Simulation summary

When the Ru-Co-Pd-Ni compound Ru2Co2PdNi3 (Pmm2) is calculated with WC, the average DOS within approximately ±0.2 eV of the Fermi level is 1.555 states/eV per atom, the spin polarization P close to the Fermi level is -9.56 % and the highest spin moment of any atom is 1.478 μB.
When the Mo-Mg compound MoMg (Pm-3m) is calculated with PBE, the average DOS within approximately ±0.2 eV of the Fermi level is 1.585 states/eV per atom and the average Fermi velocity is 3.672 10⁵ m/s.
We ran PBE on a sheet of Mo3Nb2VS12 and found that its average DOS within approximately ±0.2 eV of the Fermi level is 0.484 states/eV per atom.
We ran LDA on the titanium gallium antimonide TiGaSb (Fdd2) (+1.6% biaxial strain parallel to (010)) and found that its average DOS within approximately ±0.2 eV of the Fermi level is 0.369 states/eV per atom, its energy difference ΔE with respect to the unstrained lattice is 5.325 meV per atom and its average in-plane stress (tensile positive) is 3.002 GPa.
When Sn6PbSi3 (Cm) (-4.5% uniaxial strain along [100]) is calculated with r²SCAN+D3(BJ), the average DOS within approximately ±0.2 eV of the Fermi level is 0.035 states/eV per atom.
When RuNi3SiGe3 (Pm) is calculated with r²SCAN, the average DOS within approximately ±0.2 eV of the Fermi level is 0.260 states/eV per atom.
We ran vdW-DF-cx on MoTaSe2Te2 (P-6m2) ((0001) biaxial strain, ε_∥ = +3.6%, ε_⊥ = 0) and found that its average DOS within approximately ±0.2 eV of the Fermi level is 0.597 states/eV per atom.
When the lead vanadium germanide PbVGe2 (P4/mmm) is calculated with r²SCAN, the average DOS within approximately ±0.2 eV of the Fermi level is 0.458 states/eV per atom, the average Fermi velocity is 5.044 10⁵ m/s, the spin polarization P close to the Fermi level is 16.56 % and the highest spin moment of any atom is 1.827 μB.
We ran PBEsol on the barium nickel molybdenum selenide Ba2NiMoSe6 (Fm-3m) and found that its average DOS within approximately ±0.2 eV of the Fermi level is 0.851 states/eV per atom, its spin polarization P close to the Fermi level is 19.27 % and its highest spin moment of any atom is 0.480 μB.
We ran PBEsol on PdAg2Sn (Fm-3m) and found that its average DOS within approximately ±0.2 eV of the Fermi level is 0.348 states/eV per atom and its average Fermi velocity is 9.351 10⁵ m/s.
When Cr2WMoN4 (P3m1) is calculated with PBE, the average DOS within approximately ±0.2 eV of the Fermi level is 0.572 states/eV per atom.
We ran PBEsol+SOC on the copper zirconium phosphide Cu2ZrP2 (P-3m1) (+1.2% [0001] uniaxial strain) and found that its average DOS within approximately ±0.2 eV of the Fermi level is 0.150 states/eV per atom.